According to DFT-LDA, BaSrBiSbO6 (R3) has an average volume per atom of 14.8 Å^3/atom.
At the HSEsol level, Hf2V3Co (R-3m) (uniaxial [11-20] strain of +1%) shows a calculated energy band gap of 0.00 eV.
At the vdW-DF-C09 level, RbLiCdO2 (C2/m) (remark: doubtful: it includes the strain energy of another functional's geometry) shows a ΔEf of -1.56 eV/atom.
At the HISS level, Mn3Co4Ge (I4/mmm) ((100) plane strained biaxially by +1.6%) (remark: doubtful) shows an average volume per atom of 14.8 Å^3/atom.